{"compound": "HCO adsorbed on Ru(0001) precovered with 2,3-dimethylbutadiene at 1.3 molecules per nm²", "system": "1.59 nm² cell, dmbd: 2,3-dimethylbutadiene", "method": "RPBE//rev-vdW-DF2", "remark": "the same calculation in rev-vdW-DF2 missed its lab check on clean surfaces; an adsorbed state may be short-lived; the clean surface's cell may differ in width", "shift in adsorption energy vs. the clean surface (positive if weaker) [eV]": 0.05}